Crystal, Symmetry, Method, Result
rhombohedral LiGeI3, #161, r²SCAN+rVV10, frequency of the lowest Γ-point optical mode 4 cm^-1; ω_max(Γ) with LO–TO splitting 239 cm^-1; average frequency of the IR-active modes 4 cm^-1
rhombohedral KH4ClF4, #146, r²SCAN+rVV10, crystal density 1.73 g/cm³; cohesive energy 3.28 eV/atom
tetragonal CsAuCl3, #127, r²SCAN+rVV10, magnetic moment per atom 0.0 Bohr magnetons per atom
InTeCl, P21/m, r²SCAN+rVV10, ΔEf -0.8 eV/atom